First-principles data

r2SCAN+rVV10 run on bare Cu(111) surface, surface Cu atom (bonded to H and 9 Cu, and to N of the adsorbate; 0.2 Å above the adsorbate-free surface's top heavy atom) beside the adsorbed product of the step NH2* → NH* + H* (earlier: NH2 is adsorbed alone), surface coverage 1.14 nm⁻² (remark: the product may have lower forms) finished: bond length Cu-H = 1.74 Å, shortest bond length Cu-Cu = 2.47 Å, longest bond length Cu-Cu = 2.67 Å, bond length Cu-N (to the adsorbate) = 1.90 Å